First-principles data

Q: What does DD-RSH-CAM give for Zn on Al's site in alpha-AlF3 [R-3c]?
A: The distance from the Zn atom to its nearest neighbour, F (charge +1) is 1.78 Å, the displacement of the Zn atom from the lattice site (charge +1) is 0.20 Å, the distance from the Zn atom to its nearest neighbour, F (charge 0) is 1.79 Å, the displacement of the Zn atom from the lattice site (charge 0) is 0.00 Å, the distance from the Zn atom to its nearest neighbour, F (charge -1) is 1.95 Å and the displacement of the Zn atom from the lattice site (charge -1) is 0.00 Å.